DFT results

Within rev-vdW-DF2+U+SOC, Ta2VO6 in C2/m (remark: doubtful) is found to have a hole mass (harmonic mean over directions) of 4.814 m_e.
Within r2SCAN meta-GGA, Ag6InSb in I4/mmm is found to have a calculated band gap of 0.00 eV.
Within r2SCAN meta-GGA, a Ba-for-La substitution in LaCoH6 in R-3m (1 in 4) is found to have a substitution energy of 2.95 eV.
Hf2WTiO8 in Cmm2 was studied in HSE06 hybrid DFT (remark: doubtful: it includes the strain energy of another functional's geometry), where its formation energy equals -2.99 eV/atom.